Computed values

When a surface Zn atom (bonded to 4 O; 1.3 Å below the adsorbate-free surface's top heavy atom) beside intact adsorbed HCOOH on hydroxylated wurtzite ZnO(0001), with 5.6 bridging OH per nm² (coverage 0.92 per nm²) is calculated with r²SCAN ΔSCF on r²SCAN+rVV10 geometries (remark: the slab has an unscreened polarization field; the slab's own field lowers the top's lines by roughly 0.2 eV against the substrate's; its calibration, in a metal, may not carry over; at best metastable, as a reacted form is lower; a bond of the surface opens), the Zn 2p3/2 BE (vs. E<sub>vac</sub> of the adsorbate-free surface, one-point calibration to experiment) is 1024.78 eV.